compound, system, method, remark, result
thermally driven ALD of rhodium on Rh(100) with [Rh(η5-C5H5)(η2-C2H4)2] in the first half-cycle and O2 in the second, "doses: 10 Pa for 2 s then 100 Pa for 10 s, with 5 s purges", a mean-field microkinetic model on optB88-vdW//rev-vdW-DF2 (worse than guessing on published processes), "this model missed its lab check; the precursor already loosens a ligand as it lands; the model has no sink for the precursor's carbon, so any that stays limits growth; saturation is unsure, as dense layers rebuild the surface", T_min of the ALD window (scan range 50–400 °C) 150 °C
thermal cobaltocene + O2 + CH3OH three-pulse ALD cycle depositing Co on Co(0001), "doses: 10 Pa for 2 s then 100 Pa for 10 s then 100 Pa for 10 s, with 5 s purges", a mean-field microkinetic model on optB88-vdW//rev-vdW-DF2 (worse than guessing on published processes), "this model missed its lab check; the model has no sink for the precursor's carbon, so any that stays limits growth; saturation is unsure, as dense layers rebuild the surface", T_min of the ALD window (scan range 50–400 °C) 225 °C
Ni thermal ALD on Ni(111) with Ni(CH2CHCH2)2 as the precursor and N2O as the co-reactant, "doses: 10 Pa for 2 s then 100 Pa for 10 s, with 5 s purges", a mean-field microkinetic model on r2SCAN+rVV10//rev-vdW-DF2 (worse than guessing on published processes), "this model missed its lab check; the model has no sink for the precursor's carbon, so any that stays limits growth", T_min of the ALD window (scan range 50–400 °C) 250 °C
thermal ALD cycle Mo(C6H6)2/purge/O2/purge/H2/purge for Mo growth on Mo(111), "doses: 10 Pa for 2 s then 100 Pa for 10 s then 100 Pa for 10 s, with 5 s purges", a mean-field microkinetic model on rev-vdW-DF2 (worse than guessing on published processes), "this model missed its lab check; the model has no sink for the precursor's carbon, so any that stays limits growth; saturation is unsure, as dense layers rebuild the surface; rests on which adsorbates are assumed to crowd each other; the precursor may go on decomposing, so the real window may end far lower; the film may be impure", T_min of the ALD window (scan range 50–400 °C) 300 °C
ZrBr4-then-Si2H6 thermal ALD process for ZrSi2 on Si-terminated ZrSi2(021) (axes c < a < b), "doses: 10 Pa for 2 s then 100 Pa for 10 s, with 5 s purges", a mean-field microkinetic model on optB88-vdW//rev-vdW-DF2 (worse than guessing on published processes), this model missed its lab check; some by-products' volatility is assumed, "T_min of the ALD window (scan range 50–400 °C) 375 °C; upper bound of the ALD temperature window, 50–400 °C scan 400 °C"